At the r2SCAN+U level, tetragonal KNiCoF6 (space group P4/nmm) shows a largest atomic moment of 3.07 μB, a magnetisation of 0.00 T and a lead of parallel spins over the best other order of -134 meV per magnetic atom.
According to r2SCAN+U+rVV10, triclinic Fe3Mo2Cl12 (space group P1) has a largest atomic moment of 3.58 μB, a magnetisation of 0.12 T and a lead of parallel spins over the best other order of -48 meV per magnetic atom.
According to r²SCAN, hexagonal RbKFe4O7 (space group P6_3mc) has a largest atomic moment of 3.50 μB, a magnetisation of 0.00 T and a lead of parallel spins over the best other order of -395 meV per magnetic atom.
At the r²SCAN level, cubic FeScF6 (space group Fm-3m) shows a largest atomic moment of 4.06 μB, a magnetisation of 0.00 T and a lead of parallel spins over the best other order of -4 meV per magnetic atom.
At the r²SCAN level, KLiCoS2 (space group P21/c) shows a largest atomic moment of 2.22 μB, a magnetisation of 0.00 T and a lead of parallel spins over the best other order of -117 meV per magnetic atom.
According to r2SCAN+U, tetragonal LiNi4O4F (space group P4/nmm) has a largest atomic moment of 1.67 μB, a magnetisation of 0.00 T and a lead of parallel spins over the best other order of -103 meV per magnetic atom.
At the r²SCAN level, CsFeSiO4 (space group Cc) shows a largest atomic moment of 3.53 μB, a magnetisation of 0.00 T and a lead of parallel spins over the best other order of -300 meV per magnetic atom.
At the r²SCAN level, orthorhombic Rb2Li3MnS4 (space group Ibam) shows a largest atomic moment of 3.44 μB, a magnetisation of 0.00 T, a size of the spin polarisation at Fermi level of 0.0 % and a lead of parallel spins over the best other order of -163.4 meV per magnetic atom.